{"compound": "CaPt2Al", "space_group": "Pmmn, No. 59", "method": "DFT (r2SCAN)", "density of states at the Fermi level with spin-orbit coupling [per eV per atom]": 0.31, "cohesive energy with SOC [eV atom⁻¹]": 4.95}